Simulation summary

r2SCAN+rVV10 predicts that one Ar atom in Hf$_{2}$Si$_{2}$O$_{5}$N$_{2}$ in non-crystalline form (at one cell's lowest site, centred 2.68 Å from the nearest atom of the undisturbed glass, closest contact Ar to O 2.84 Å) (remark: not checked against measurements; a learned potential made the glass) has an insertion energy (from the gas phase, negative when bound) of 0.06 eV and a zero-point energy correction to the solution energy of 0.02 eV.
B2GP-PLYP-D3(BJ)//ωB97X-D3(BJ) predicts that gaseous P(NHMe)3 (name: tris(methylamino)phosphine) (remark: not checked against measurements) has an IE_v of 7.87 eV and an adiabatic ionization potential of 6.98 eV.
r2SCAN meta-GGA gives a Ga atom (bonded to 5 O; 2.43 Å from the defect) at interstitial H (charge -1; as a hydroxyl; nearest metals Ga at 2.4 Å, Ga at 2.5 Å, Ga at 2.7 Å, Ga at 2.9 Å and Ga at 3.2 Å) in amorphous Ga2O3 (remark: not checked against measurements; a learned potential made the glass; metals trap two of the electrons; includes a lasting rearrangement of the glass; without the cell's charged background, about 0.2 eV higher per unit of positive charge; with the core hole its sign may differ) an initial-state chemical shift of the Ga 1s binding energy from its mean in the defect-free film of -0.13 eV and a Ga 1s binding energy shift in the initial-state approximation, relative to the same atom without the defect of 0.56 eV.
RPBE gives the Σ51 (117)[1-10] symmetric tilt grain boundary in fcc Cu (pulled along its normal at 0 K with the lateral lattice held, 48-site bicrystal 2.5 Å across at its narrowest with boundaries 12 Å apart) (remark: not checked against measurements) a relative change in ideal tensile strength versus bulk loaded along the same direction in the primitive cell of -32.1 %.